First-principles data

Q: What does r²SCAN+rVV10 give for a bilayer of GaSe-type Ga2SSe (S-Ga-Ga-Se from the bottom) on GaS sliding from AbbA BaaB to AbbA CbbC stacking (sites lettered from the bottom, anions in capitals, strained to a common lattice) (remark: not checked against measurements; the shear stress is rough)?
A: The peak interlayer shear stress (out of AbbA BaaB stacking) is 294 MPa.